At the r²SCAN+rVV10 level, a Mg3Nb6O11 (01-12)/BaMgF4 (010) junction shows an ideal work of separation of 1.13 J/m², a minimum distance across the interface d_min of 2.03 Å and an interfacial dipole of 1.03 eV.